Simulation summary

Cu at the Σ7 (21-30)[0001] symmetric tilt grain boundary in hcp Ru, substituting for Ru 3.1 Å from the boundary plane, one solute atom per 0.61 nm²; r2SCAN (remark: this method missed its lab check); segregation energy from a substitutional site in bulk Ru (negative if bound): -0.38 eV